First-principles data

With hybrid DFT (HSE06), we obtain for HgZnSSe in P3m1 a calculated smallest direct gap of 1.227 eV and a hole mass (harmonic mean over directions) of 0.273 m_e.

Calculations on MgSrSSe in R3m with hybrid DFT (HSE06) yield a calculated smallest direct gap of 3.659 eV.

Calculations on Bi4Te4SeS in P2/m with PBEsol0 yield a calculated smallest direct gap of 1.357 eV.

Calculations on NbIrSi in F-43m (on the lattice of NbIrGe) with M06 yield a calculated smallest direct gap of 2.476 eV.

Calculations on yttrium(III) phosphate in P6₂22 with GW (G0W0 from HSE06) yield a calculated smallest direct gap of 7.676 eV. In experiments on YPO4 (I41/amd), the band gap is 8.1 eV.

Calculations on Ti₂P₂O₉ in P2₁/c (-0.8% uniaxial deformation along [010]) with DFT (r2SCAN) yield a calculated smallest direct gap of 3.542 eV.

With HSE06+D3(BJ), we obtain for MoWSn₂S₈ in P3m1 (-0.5% uniaxial deformation along [11̄00]) a calculated smallest direct gap of 1.238 eV.

With hybrid DFT (HSE06), we obtain for Cd₂Ge₂Sb₃P in C2 a calculated smallest direct gap of 0.455 eV.